DFT results

According to strained cells' stresses (r²SCAN), CuAlGeSe4 (space group I-4) has a P-wave modulus M as provided to AMSET of 83 GPa.
At the r2SCAN level, ordered Mg0.5Hg0.5F2 (space group P21/c) shows a shear elastic modulus of 31 GPa and a Young's modulus (Y) of 83 GPa.